Computed values

1. Nb2CN (space group P-3m1), neutral C(N), 36-atom cell: revPBE DOS near E_F (about ±0.4 eV) 0.413 states/eV per atom
2. YB2C2 (space group P4/mbm): rev-vdW-DF2 DOS near E_F (about ±0.4 eV) 0.171 states/eV per atom
3. SrHfRu2Si2 (space group P4mm), neutral Si(Ru), 24-atom cell: DFT (PBE) DOS near E_F (about ±0.4 eV) 0.601 states/eV per atom
4. titanium monosilicide (space group Cmmm), Nb(Ti), under +1.2% of biaxial strain in the (100) plane, 1 in 16: DFT (PBEsol) DOS near E_F (about ±0.4 eV) 0.591 states/eV per atom
5. BaCu3Ga4 (space group P4/mmm): RPBE DOS near E_F (about ±0.4 eV) 0.454 states/eV per atom
6. SrZrAs2 (space group R-3m), neutral Zr vacancy, 28-atom cell: DFT (PBEsol) DOS near E_F (about ±0.4 eV) 0.417 states/eV per atom
7. IrPdGe (space group P4/nmm): DFT (PBEsol) DOS near E_F (about ±0.4 eV) 0.717 states/eV per atom
8. hcp aluminium, neutral H(i), 48-atom cell: DFT (r2SCAN) (remark: doubtful) DOS near E_F (about ±0.4 eV) 0.403 states/eV per atom
9. Hf2TaSi9C12 (space group P31m): GFN1-xTB (tight binding) DOS near E_F (about ±0.4 eV) 0.239 states/eV per atom, mixing enthalpy with respect to P3m1 TaSi3C4 and P3m1 HfSi3C4 -120.7 meV per atom
10. AlGa3As4 (space group Pm-3m): vdW-DF-C09 DOS near E_F (about ±0.4 eV) 0.497 states/eV per atom
11. Re (space group Cmcm): DFT (PBE) DOS near E_F (about ±0.4 eV) 0.851 states/eV per atom
12. NbSSe, P(Se) in a sheet, 25% P: DFT (PBEsol) DOS near E_F (about ±0.4 eV) 0.751 states/eV per atom
13. rock-salt gadolinium monosulfide, neutral V(S), 32-atom cell: DFT (PBEsol) (remark: not the ground state) DOS near E_F (about ±0.4 eV) 0.971 states/eV per atom, spin polarization P close to the Fermi level -58.46 %, maximum site-projected spin moment 6.798 Bohr magnetons
14. Ru2PSb (space group Pmn21), Se(P), 25% Se: DFT (PBE) (remark: doubtful: the average over energy may be far from the value at the Fermi level itself, and can even change the other way) DOS near E_F (about ±0.4 eV) 0.615 states/eV per atom
15. HfZrWMo3 (space group R3m), Ta(Mo), 1 in 12: RPBE DOS near E_F (about ±0.4 eV) 0.569 states/eV per atom
16. Pt5Pd2NiSi8 (space group Pm), Ga substituting for Si (site 1 of 8), 12.5% Ga: DFT (r2SCAN) DOS near E_F (about ±0.4 eV) 0.230 states/eV per atom
17. NbTi3C4 (space group Pmmm), B substituting for C (site 2 of 3), 12.5% B: DFT (PBE) DOS near E_F (about ±0.4 eV) 0.219 states/eV per atom
18. Sn2Ge2S5Se3 (space group Cm): PBE+D3 (remark: doubtful) DOS near E_F (about ±0.4 eV) 0.122 states/eV per atom
19. InGaP2 (space group R-3m), neutral Ga(P), 28-atom cell: r2SCAN+D3(BJ) DOS near E_F (about ±0.4 eV) 0.273 states/eV per atom
20. Sr2ZrRuO6 (space group I4/m): revPBE DOS near E_F (about ±0.4 eV) 0.286 states/eV per atom, spin polarization P close to the Fermi level -73.59 %, maximum site-projected spin moment 1.372 Bohr magnetons
21. Ta2WMo3C3N3 (space group P31m): DFT (PBEsol) DOS near E_F (about ±0.4 eV) 0.280 states/eV per atom
22. Ag2NiSn (space group P4/nmm), Cd(Ag) (13-fold site), 25% Cd: WC DOS near E_F (about ±0.4 eV) 0.423 states/eV per atom
23. Y3As2P (space group Immm): SCAN DOS near E_F (about ±0.4 eV) 0.095 states/eV per atom
24. HfNbAl6 (space group C2/m): DFT (r2SCAN) DOS near E_F (about ±0.4 eV) 0.255 states/eV per atom